We ran r2SCAN+rVV10 on Nb_5 on graphene (lowest flat-lying form) (remark: the program warned about an electronic state) and found that its d_min(Nb-Nb) in the cluster is 2.37 Å, its nearest-neighbour distance to surface C is 2.20 Å, its sum of the Bader charges of the cluster atoms is 2.21 e, its net Hirshfeld spin moment of the cluster is 2.7 Bohr magnetons and its energy to detach the cluster from the support with its shape held frozen (positive if bound) is 4.20 eV. When niobium cluster (n = 2) on a bare MgO(100) substrate (lowest heaped or upright form) is calculated with r2SCAN+rVV10 (remark: the heaped form may be barely stable, or a saddle), the d_min(Nb-Nb) in the cluster is 2.04 Å, the nearest-neighbour distance to surface O is 2.21 Å, the sum of the Bader charges of the cluster atoms is -0.05 e, the net Hirshfeld spin moment of the cluster is 2.2 Bohr magnetons and the energy to detach the cluster from the support with its shape held frozen (positive if bound) is 1.22 eV. We ran r2SCAN+rVV10 on niobium cluster (n = 4) on a bare ZrN(100) substrate (lowest heaped or upright form) (remark: the program warned about an electronic state) and found that its d_min(Nb-Nb) in the cluster is 2.17 Å, its nearest-neighbour distance to surface N is 2.09 Å, its sum of the Bader charges of the cluster atoms is -0.07 e, its net Hirshfeld spin moment of the cluster is 0.9 Bohr magnetons and its energy to detach the cluster from the support with its shape held frozen (positive if bound) is 7.62 eV. When niobium cluster containing 3 atoms, supported on platinum(111) (lowest flat-lying form) is calculated with r2SCAN+rVV10 (remark: the program warned about an electronic state), the d_min(Nb-Nb) in the cluster is 2.79 Å, the nearest-neighbour distance to surface Pt is 2.51 Å, the sum of the Bader charges of the cluster atoms is 2.79 e, the net Hirshfeld spin moment of the cluster is 2.4 Bohr magnetons and the energy to detach the cluster from the support with its shape held frozen (positive if bound) is 14.34 eV. When a 3-atom Nb cluster on Si(100)-(2×1), with one H on each dimer atom (lowest form found, including any reaction with the surface) is calculated with r2SCAN+rVV10 (remark: an atom lies within the surface; it reacts with the surface, and a lower structure may well be missing), the d_min(Nb-Nb) in the cluster is 2.57 Å, the nearest-neighbour distance to surface H is 1.86 Å, the sum of the Bader charges of the cluster atoms is 3.17 e, the net Hirshfeld spin moment of the cluster is 0.4 Bohr magnetons and the energy to detach the cluster from the support with its shape held frozen (positive if bound) is 9.96 eV.